Simulation summary

r2SCAN predicts that a Ga atom (bonded to 5 O; 2.40 Å from the defect) at interstitial H (charge +1; as a hydroxyl; nearest metals Ga at 2.4 Å, Zn at 2.5 Å, Ga at 2.6 Å, Ga at 3.0 Å and Ga at 3.1 Å) in amorphous GaZnO_x (Ga/Zn = 2/1) (remark: not checked against measurements; a learned potential made the glass; without the cell's charged background, about 0.2 eV higher per unit of positive charge; with the core hole its sign may differ) has an initial-state gallium 1s core-electron binding energy minus its mean value in the film without defects of 0.45 eV and an initial-state contribution to the Ga 1s binding energy shift, referenced to the same atom with no defect present of 0.13 eV.

r2SCAN gives a Ga atom (bonded to 4 O; 2.37 Å from the defect) at interstitial H (charge -1; as a hydroxyl; nearest metals Ga at 2.4 Å, In at 2.6 Å, Ga at 2.7 Å, Ga at 2.8 Å and Ga at 3.1 Å) in amorphous InGaO_x (In/Ga = 1/2) (remark: not checked against measurements; a learned potential made the glass; metals trap two of the electrons, and in HSE06 such forms are almost never as stable as charge +1; includes a lasting rearrangement of the glass; without the cell's charged background, about 0.2 eV higher per unit of positive charge; with the core hole its sign may differ) an initial-state gallium 1s core-electron binding energy minus its mean value in the film without defects of -0.02 eV and an initial-state contribution to the Ga 1s binding energy shift, referenced to the same atom with no defect present of 0.07 eV.